Computed values

YLuCl6, nanosheet, +1.5% biaxial strain in its plane | DFT-r2SCAN | lowest optical phonon at the zone centre (negative if imaginary): 57.20 cm⁻¹